First-principles data

formula, system, method, remark, result
step in which adsorbed MoOCl₄ and adsorbed Al react to give adsorbed MoOCl₃ and adsorbed AlCl on Mo(110), -, r2SCAN+rVV10//rev-vdW-DF2, this method puts whole depositions too far uphill, "reaction energy relative to isolated adsorbed species, without coadsorbate interactions -0.75 eV"
reaction Ru(CH2CHCHCH2)(PhEt)* + O* → Ru(PhEt)* + CH2CHCHCH2O* on Ru(10-15), PhEt: ethylbenzene, r2SCAN+rVV10//rev-vdW-DF2, this method puts whole depositions too far uphill, "reaction energy relative to isolated adsorbed species, without coadsorbate interactions -0.86 eV"
amorphous SiO₂ film surface with an areal OH density of 4.1/nm², "reaction [C4H7O2]* + HfCp(NMe2)3 → NMe2* + [C4H7O2]Hf(C5H5)(NMe2)2 (HfCp(NMe2)3 = (cyclopentadienyl)tris(dimethylamido)hafnium) at a full inhibitor layer of butanoic acid (bound by nPrCOOH + OH* → C4H7O2* + H2O; 3.4 per nm²), less one molecule per cell,, 1.45 nm² cell", ωB97M-V//r2SCAN+rVV10, not checked against measurements; one patch of a glass that a learned potential made; the by-product is still bonded; the slab has a lower form, ΔE (separated reactants → intermediate with by-product still attached) -0.19 eV